DFT results

the aqueous cleavage of the Al-O bond of [Al(OH)3-OSi(OH)3]⁻ (a cluster model of a silicate of Al) by HF with H3O⁺, 3 further explicit waters, etchant at 1 mol/L, its parts already together, a path on which the metal first binds the new group / r²SCAN-D4/SMD//B3LYP-D4 (remark: this method missed its lab check; the metal has fewer neighbors than in many solids, so may react far more easily than its film; the metal may hold too few waters; ωB97M-V's barriers on metals are below measured ones; forms with a further bridge, which can be much lower, were left out) / Gibbs energy of activation at 25 °C taken as the largest increase from the reactants or any preceding minimum: 41.2 kJ/mol / log10 of the pseudo-first-order Eyring rate constant per bond in s⁻¹ at 25 °C and 1 mol/L preassociated etchant: 5.6
aqueous cleavage of the Si-N bond of Si(NH2)3-N(SiH3)2 (a cluster model of silicon nitride) by HO2⁻ (keeping its O-O bond), 3 additional explicit water molecules, 1 M etchant, associative mechanism / LC-ωPBE-D3(BJ)/SMD//B3LYP-D4 (remark: this method missed its lab check; ωB97M-V's Si-N barriers are far below those from measured etch rates) / Gibbs energy of activation at 25 °C taken as the largest increase from the reactants or any preceding minimum: 78.2 kJ/mol / per-bond log10 TST rate (rate in s⁻¹) for 1 M etchant at T = 25 °C: -0.9
neutral Si–N hydrolysis of Si(NH2)2F-NHSiH3 (Si3N4 cluster model) in water, no further explicit waters, etchant at 1 mol/L, associative path / PBE0-D3(BJ)/SMD//B3LYP-D4 (remark: this method missed its lab check; probably overstates the barrier, as another protonated group would leave first; ωB97M-V's Si-N barriers are far below those from measured etch rates) / Gibbs energy of activation at 25 °C taken as the largest increase from the reactants or any preceding minimum: 106.2 kJ/mol / log₁₀(k_TST/s⁻¹) per bond (pure H₂O, 25 °C): -5.8
hydrolytic cleavage of the scandium–oxygen bond of the Sc2O3 model compound Sc(OH)F(H2O)-OSc(OH)2(H2O) by H3O⁺ in aqueous acid, reactants plus 3 explicit H2O, etchant conc. 1 M, hydrolysis route / ωB97M-V/C-PCM//B3LYP-D4 (remark: this method missed its lab check; the metal has fewer neighbors than in many solids, so may react far more easily than its film; the metal may hold too few waters; ωB97M-V's barriers on metals are below measured ones; forms with a further bridge, which can be much lower, were left out) / Gibbs energy of activation at 25 °C taken as the largest increase from the reactants or any preceding minimum: 74.7 kJ/mol / per-bond log10 TST rate (rate in s⁻¹) for 1 M etchant at T = 25 °C: -0.3
breaking of the In-O bond in a cluster model of In2O3, In(OH)2(H2O)-OIn(OH)2(H2O), on reaction with HF in the aqueous phase, 3 additional explicit H₂O, etchant at 1 mol L⁻¹, path starting with binding of the new group at the metal center / ωB97M-V/SMD//B3LYP-D4 (remark: this method missed its lab check; the metal has fewer neighbors than in many solids, so may react far more easily than its film; the metal may hold too few waters; ωB97M-V's barriers on metals are below measured ones; forms with a further bridge, which can be much lower, were left out) / Gibbs energy of activation at 25 °C taken as the largest increase from the reactants or any preceding minimum: 58.1 kJ/mol / per-bond log10 TST rate (rate in s⁻¹) for 1 M etchant at T = 25 °C: 2.6
wet-etch step in which aqueous HF2⁻ breaks the Si-Sn bond of the SiGeSn cluster model SiH2(OH)-SnH3, explicit solvation by 3 extra waters, 1 molar etchant, direct channel, not via an adduct / DLPNO-CCSD(T)/CBS//B3LYP-D4 plus ωB97M-V/SMD solvation (remark: this method missed its lab check) / Gibbs energy of activation at 25 °C taken as the largest increase from the reactants or any preceding minimum: 68.8 kJ/mol / per-bond log10 TST rate (rate in s⁻¹) for 1 M etchant at T = 25 °C: 0.7
the aqueous cleavage of the Si-O bond of Si(OH)2-O in the ring Si(OH)2O(Si(OH)2O)3 (a cluster model of SiO2) by F⁻, 3 further explicit waters, etchant at 1 mol/L, associative path / LC-ωPBE-D3(BJ)/SMD//B3LYP-D4 (remark: this method missed its lab check) / Gibbs energy of activation at 25 °C taken as the largest increase from the reactants or any preceding minimum: 56.2 kJ/mol / per-bond log10 TST rate (rate in s⁻¹) for 1 M etchant at T = 25 °C: 2.9
breaking of the Si-O bond in a cluster model of SiO2, Si(OSiH3)F2-OSiH3, on reaction with HF in the aqueous phase, no further explicit waters, etchant at 1 mol/L, an alternative to the lowest path found, associative path / ωB97M-V/SMD//B3LYP-D4 (remark: this method missed its lab check) / Gibbs energy of activation at 25 °C taken as the largest increase from the reactants or any preceding minimum: 108.1 kJ/mol
Zn-O bond-breaking reaction between HF and Zn(OH)(H2O)2-OZn(OH)(H2O)2 in water (model cluster for oxides of In, Ga, Zn or Sn, including IGZO and ITO), 3 additional explicit H₂O, etchant at 1 mol L⁻¹, path starting with binding of the new group at the metal center / LC-ωPBE-D3(BJ)/SMD//B3LYP-D4 (remark: this method missed its lab check; the metal has fewer neighbors than in many solids, so may react far more easily than its film; the metal may hold too few waters; ωB97M-V's barriers on metals are below measured ones; forms with a further bridge, which can be much lower, were left out) / Gibbs energy of activation at 25 °C taken as the largest increase from the reactants or any preceding minimum: 40.1 kJ/mol / per-bond log10 TST rate (rate in s⁻¹) for 1 M etchant at T = 25 °C: 5.8
wet-etch step in which aqueous OH⁻ breaks the In-P bond of the InP cluster model In(OH)2(H2O)-PH2, reactants plus 3 explicit H2O, etchant conc. 1 M, hydrolysis route / LC-ωPBE-D3(BJ)/SMD//B3LYP-D4 (remark: this method missed its lab check; the metal has fewer neighbors than in many solids, so may react far more easily than its film; the metal may hold too few waters; ωB97M-V's barriers on metals are below measured ones) / Gibbs energy of activation at 25 °C taken as the largest increase from the reactants or any preceding minimum: 115.9 kJ/mol / per-bond log10 TST rate (rate in s⁻¹) for 1 M etchant at T = 25 °C: -7.5
ethylenediamine-assisted hydrolysis of the Si–N bond in the silicon nitride cluster model Si(NH2)3-N(SiH3)2 in aqueous solution, 3 extra explicit H2O, [etchant] = 1 M, second alternative to the lowest path found, associative / PBE0-D3(BJ)/SMD//B3LYP-D4 (remark: this method missed its lab check; ωB97M-V's Si-N barriers are far below those from measured etch rates) / Gibbs energy of activation at 25 °C taken as the largest increase from the reactants or any preceding minimum: 79.9 kJ/mol
Si–C bond cleavage in the SiC or SiCO cluster model Si(OH)3-CH2SiH3 by OH⁻ in aqueous solution, 2 additional explicit water molecules, 1 M etchant, associative mechanism / PBE0-D3(BJ)/SMD//B3LYP-D4 (remark: this method missed its lab check) / Gibbs energy of activation at 25 °C taken as the largest increase from the reactants or any preceding minimum: 101.6 kJ/mol / per-bond log10 TST rate (rate in s⁻¹) for 1 M etchant at T = 25 °C: -5.0
water attack facilitated by H3PO4(aq) on the SiN_x model cluster Si(NH2)2F-N(SiH3)2 with rupture of the Si–N bond, 3 additional explicit water molecules, 1 M etchant, associative mechanism / ωB97M-V/SMD//B3LYP-D4 (remark: this method missed its lab check; ωB97M-V's Si-N barriers are far below those from measured etch rates) / Gibbs energy of activation at 25 °C taken as the largest increase from the reactants or any preceding minimum: 26.1 kJ/mol / per-bond log10 TST rate (rate in s⁻¹) for 1 M etchant at T = 25 °C: 8.2 / log_10 of the second-order transition-state theory rate constant per bond in M⁻¹ s⁻¹ (25 °C, dilute limit): 8.2
the aqueous cleavage of the Si-O bond of Si(OH)3-OHf(OH)3 (a cluster model of a silicate of Hf) by water, 3 further explicit waters, in pure water, associative path / ωB97M-V/C-PCM//B3LYP-D4 (remark: this method missed its lab check; the metal has fewer neighbors than in many solids, so may react far more easily than its film; the metal may hold too few waters; forms with a further bridge, which can be much lower, were left out) / Gibbs energy of activation at 25 °C taken as the largest increase from the reactants or any preceding minimum: 80.0 kJ/mol / log₁₀(k_TST/s⁻¹) per bond (pure H₂O, 25 °C): -1.2
the aqueous cleavage of the Si-O bond of Si(OH)2-O in the ring Si(OH)2O(SiH2O)4 (a cluster model of SiO2) by H3PO4, 3 further explicit waters, etchant at 1 mol/L, associative path / r²SCAN-D4/SMD//B3LYP-D4 (remark: this method missed its lab check) / Gibbs energy of activation at 25 °C taken as the largest increase from the reactants or any preceding minimum: 61.3 kJ/mol / per-bond log10 TST rate (rate in s⁻¹) for 1 M etchant at T = 25 °C: 2.1
aqueous-phase reaction in which the HO2⁻ anion oxidizes the Si-H bond of a Si(SiH3)F2-H cluster used to model silicon, with 3 more explicit water molecules and 1 mol dm⁻³ etchant, oxidation in more than one step, not the most favourable route found / r²SCAN-D4/SMD//B3LYP-D4 (remark: this method missed its lab check; rough, as a constrained structure stands in for a saddle) / Gibbs energy of activation at 25 °C taken as the largest increase from the reactants or any preceding minimum: 20.1 kJ/mol
aqueous-phase oxidation of Ge(SiH3)(OH)2-SiH3 (a cluster representing SiGe) at the Ge-Si bond by the ClO⁻ ion, 3 additional explicit water molecules, 1 M etchant, stepwise oxidation / PBE0-D3(BJ)/SMD//B3LYP-D4 (remark: this method missed its lab check; ωB97M-V's barriers for Ge and SiGe are far above those from measured etch rates) / Gibbs energy of activation at 25 °C taken as the largest increase from the reactants or any preceding minimum: 37.3 kJ/mol / per-bond log10 TST rate (rate in s⁻¹) for 1 M etchant at T = 25 °C: 6.3
cleavage of the Si–Si bond in the Si cluster model SiH(SiH3)2-SiH3 by H3PO4 in water, explicit solvation by 3 extra waters, 1 molar etchant, direct channel, not via an adduct / ωB97M-V/SMD//B3LYP-D4 (remark: this method missed its lab check) / Gibbs energy of activation at 25 °C taken as the largest increase from the reactants or any preceding minimum: 146.4 kJ/mol / per-bond log10 TST rate (rate in s⁻¹) for 1 M etchant at T = 25 °C: -12.9 / log_10 of the second-order transition-state theory rate constant per bond in M⁻¹ s⁻¹ (25 °C, dilute limit): -12.9
aqueous oxidation of the Si-B bond of SiH2(OH)-BH3⁻ (a cluster model of boron-doped silicon) by H2O2, 3 extra explicit waters, c(etchant) = 1 mol/L, oxidation in one step / PBE0-D3(BJ)/SMD//B3LYP-D4 (remark: this method missed its lab check; B3LYP-D4 and ωB97M-V disagree, so the saddle may be misplaced) / Gibbs energy of activation at 25 °C taken as the largest increase from the reactants or any preceding minimum: 119.5 kJ/mol / per-bond log10 TST rate (rate in s⁻¹) for 1 M etchant at T = 25 °C: -8.1
the aqueous cleavage of the Si-F bond of Si(OSiH3)3-F (a cluster model of fluorinated SiO2) by water (helped by HF), 3 further explicit waters, etchant at 1 mol/L, associative path / DLPNO-CCSD(T)/CBS//B3LYP-D4 plus ωB97M-V/SMD solvation (remark: this method missed its lab check) / Gibbs energy of activation at 25 °C taken as the largest increase from the reactants or any preceding minimum: 98.3 kJ/mol / per-bond log10 TST rate (rate in s⁻¹) for 1 M etchant at T = 25 °C: -4.4
the aqueous cleavage of the Al-O bond of Al(OH)F(H2O)-OAl(OH)2(H2O) (a cluster model of Al2O3) by H2O2 (keeping its O-O bond), 3 further explicit waters, etchant at 1 mol/L, a path on which the metal first binds the new group / ωB97M-V/SMD//B3LYP-D4 (remark: this method missed its lab check; the metal has fewer neighbors than in many solids, so may react far more easily than its film; the metal may hold too few waters; ωB97M-V's barriers on metals are below measured ones; forms with a further bridge, which can be much lower, were left out) / Gibbs energy of activation at 25 °C taken as the largest increase from the reactants or any preceding minimum: 45.8 kJ/mol / per-bond log10 TST rate (rate in s⁻¹) for 1 M etchant at T = 25 °C: 4.8
Si–Si bond scission by HF2⁻ in water for the silicon model cluster Si(SiH3)2(OH)–SiH3, no further explicit waters, etchant at 1 mol/L, associative path / r²SCAN-D4/SMD//B3LYP-D4 (remark: this method missed its lab check; with so few waters the separated reactants lie too high, so the etchant seems too reactive) / Gibbs energy of activation at 25 °C taken as the largest increase from the reactants or any preceding minimum: 64.4 kJ/mol / per-bond log10 TST rate (rate in s⁻¹) for 1 M etchant at T = 25 °C: 1.5
the aqueous cleavage of the P-O bond of [PH(O)2-OPH(O)2]²⁻ by water, 3 further explicit waters, in pure water, associative path / LC-ωPBE-D3(BJ)/SMD//B3LYP-D4 (remark: this method missed its lab check; continuum solvation is poor at so high a charge) / Gibbs energy of activation at 25 °C taken as the largest increase from the reactants or any preceding minimum: 127.8 kJ/mol / log₁₀(k_TST/s⁻¹) per bond (pure H₂O, 25 °C): -9.6
cleavage of the Si–N bond of the silicon nitride cluster model Si(NH2)2F-NHSiH3 by H3PO4 in aqueous solution, no further explicit waters, etchant at 1 mol/L, an alternative to the lowest path found, associative path / ωB97M-V/SMD//B3LYP-D4 (remark: this method missed its lab check; ωB97M-V's Si-N barriers are far below those from measured etch rates) / Gibbs energy of activation at 25 °C taken as the largest increase from the reactants or any preceding minimum: 53.3 kJ/mol
hydrolytic cleavage of the aluminum–oxygen bond of the Al2O3 model compound AlF2(H2O)-OAl(OH)2(H2O) by H3O⁺ in aqueous acid, reactants plus 3 explicit H2O, etchant conc. 1 M, hydrolysis route / ωB97M-V/SMD//B3LYP-D4 (remark: this method missed its lab check; the metal has fewer neighbors than in many solids, so may react far more easily than its film; the metal may hold too few waters; ωB97M-V's barriers on metals are below measured ones; forms with a further bridge, which can be much lower, were left out) / Gibbs energy of activation at 25 °C taken as the largest increase from the reactants or any preceding minimum: 53.0 kJ/mol / per-bond log10 TST rate (rate in s⁻¹) for 1 M etchant at T = 25 °C: 3.5
Si nitride Si-N bond cleavage by HF + H3O⁺ (Si(NH2)3-NHSiF3 cluster, water as solvent), 3 more waters included explicitly, 1 mol dm⁻³ etchant with its components already associated, proceeds associatively / r²SCAN-D4/SMD//B3LYP-D4 (remark: this method missed its lab check; probably overstates the barrier, as another protonated group would leave first; ωB97M-V's Si-N barriers are far below those from measured etch rates) / Gibbs energy of activation at 25 °C taken as the largest increase from the reactants or any preceding minimum: 75.5 kJ/mol / log10 of the pseudo-first-order Eyring rate constant per bond in s⁻¹ at 25 °C and 1 mol/L preassociated etchant: -0.4
the aqueous cleavage of the Zn-O bond of Zn(OH)(H2O)2-OGa(OH)2(H2O) (a cluster model of an oxide of In, Ga, Zn or Sn, such as IGZO or ITO) by OH⁻, 3 further explicit waters, etchant at 1 mol/L, hydrolysis / r²SCAN-D4/SMD//B3LYP-D4 (remark: this method missed its lab check; the metal has fewer neighbors than in many solids, so may react far more easily than its film; the metal may hold too few waters; ωB97M-V's barriers on metals are below measured ones; forms with a further bridge, which can be much lower, were left out) / Gibbs energy of activation at 25 °C taken as the largest increase from the reactants or any preceding minimum: 26.9 kJ/mol / per-bond log10 TST rate (rate in s⁻¹) for 1 M etchant at T = 25 °C: 8.1
Si–Cl cleavage reaction of SiCl2(OH)-Cl with OH⁻ in water, microsolvated by 3 extra waters, 1 mol/L etchant, direct reaction without forming an adduct, not the most favorable path found / DLPNO-CCSD(T)/CBS//B3LYP-D4 plus ωB97M-V/SMD solvation (remark: this method missed its lab check) / Gibbs energy of activation at 25 °C taken as the largest increase from the reactants or any preceding minimum: 78.6 kJ/mol
reaction in which H2O2 oxidizes the Si-Si bond of the silicon model cluster Si(SiH3)3-SiH3 in water, 3 additional explicit water molecules, 1 M etchant, stepwise oxidation / LC-ωPBE-D3(BJ)/SMD//B3LYP-D4 (remark: this method missed its lab check) / Gibbs energy of activation at 25 °C taken as the largest increase from the reactants or any preceding minimum: 148.1 kJ/mol / per-bond log10 TST rate (rate in s⁻¹) for 1 M etchant at T = 25 °C: -13.2
aqueous cleavage of the B-O bond of [B(OH)2(OOH)-OH]⁻ by H2O2 (keeping its O-O bond), 3 further explicit waters, etchant at 1 mol/L, an alternative to the lowest path found, dissociative path / PBE0-D3(BJ)/SMD//B3LYP-D4 (remark: this method missed its lab check) / Gibbs energy of activation at 25 °C taken as the largest increase from the reactants or any preceding minimum: 62.1 kJ/mol
oxidative attack of H2O2 together with HCl on the Si–Si bond of the silicon model cluster SiH(SiH3)2-SiH3 in water, 3 extra waters included explicitly, relative to the preassociated etchant at 1 M, single-step oxidation path / PBE0-D3(BJ)/SMD//B3LYP-D4 (remark: this method missed its lab check) / Gibbs energy of activation at 25 °C taken as the largest increase from the reactants or any preceding minimum: 127.9 kJ/mol / log10 of the pseudo-first-order Eyring rate constant per bond in s⁻¹ at 25 °C and 1 mol/L preassociated etchant: -9.6
yttrium–oxygen bond rupture by the combined action of HF and H3O⁺ in water for the Y(OH)2(H2O)–OSi(OH)3 cluster representing yttrium silicate, +3 explicit H2O, 1 M etchant in already associated form, alternative to the lowest route found, entering ligand binds the metal first / ωB97M-V/C-PCM//B3LYP-D4 (remark: this method missed its lab check; the metal has fewer neighbors than in many solids, so may react far more easily than its film; the metal may hold too few waters; ωB97M-V's barriers on metals are below measured ones; forms with a further bridge, which can be much lower, were left out) / Gibbs energy of activation at 25 °C taken as the largest increase from the reactants or any preceding minimum: 71.4 kJ/mol